Simulation summary

elementary step HCHO* ⟶ HCO* + H* on a Ru(0001) surface precovered with 2,3-dimethylbutadiene at 1.3 nm⁻², 1.59 nm² cell, dmbd: 2,3-dimethylbutadiene by RPBE//rev-vdW-DF2 (remark: the clean surface's cell may differ in width) -> transition-state energy relative to that on the clean surface, both referenced to the gas phase 0.07 eV
reaction Ir(MeCp)(cod)* → Ir(MeCp)* + cod* on Ir(111) precovered with 0.6 (MeCp) per nm², 1.61 nm² cell, cod: 1,5-cyclooctadiene by optB88-vdW//rev-vdW-DF2 (remark: the same calculation in rev-vdW-DF2 missed its lab check on clean surfaces' barriers; DFT didn't follow the whole path; it binds differently on the clean surface; the clean surface's value is doubtful) -> transition-state energy relative to that on the clean surface, both referenced to the gas phase 0.28 eV